Calculated properties

## 4H-SnS2 (space group P6_3mc), isolated sheet, 1 layer thick
SCAN results
remark: doubtful: it includes the strain energy of another functional's geometry
enthalpy of formation: -0.45 eV/atom

## ZnCdRh4O8 (space group F-43m)
DFT-LDA results
enthalpy of formation: -1.31 eV/atom

## GeSiO4 (space group C222_1)
MACE-MPA-0 (machine-learned potential) results
enthalpy of formation: -2.38 eV/atom

## ICl3F12 (space group Cm)
rev-vdW-DF2 results
enthalpy of formation: -0.92 eV/atom

## HfSeS (space group C2/m)
r2SCAN+rVV10 results
remark: doubtful: it includes the strain energy of another functional's geometry
enthalpy of formation: -1.72 eV/atom

## SnPbPt2S3Se5, sheet
PET-OMat-S (machine-learned potential) results
enthalpy of formation: -0.31 eV/atom

## CdHg3I3Br5 (space group Pmm2)
DFT-LDA results
enthalpy of formation: -0.79 eV/atom

## zircon (ZrSiO4)
GGA-PBE results
enthalpy of formation: -3.15 eV/atom
measured: formation enthalpy -2031.2 kJ/mol, or -3.5087 eV/atom (α, 298 K)

## InGa3As2Sb2 (space group P3m1)
GGA-PBEsol results
remark: doubtful: it includes the strain energy of another functional's geometry
enthalpy of formation: -0.13 eV/atom

## CoNiTi2O6 (space group R3)
GGA-PBEsol results
enthalpy of formation: -2.10 eV/atom

## In2Al2AsSb3 (space group Amm2)
LAK results
enthalpy of formation: -0.30 eV/atom

## HfTi3N4 (space group P4/mmm)
GGA-PBE results
enthalpy of formation: -1.72 eV/atom